First-principles data

At the r2SCAN level, a (1 1 0)-oriented surface of cubic MgRuNiGa intermetallic (F-43m) (film 6.3 angstroms in thickness) shows an avg. NN distance rNN of 2.511 Å, a geometric slab thickness excluding atomic radii of 4.873 Å and a shortest interatomic distance of 2.412 Å.
At the r2SCAN level, the tetragonal BaPdSiGe2(1 0 0) surface (I4mm) (film 6.8 angstroms in thickness) shows an avg. NN distance rNN of 2.684 Å, a geometric slab thickness excluding atomic radii of 4.731 Å and a shortest interatomic distance of 2.466 Å.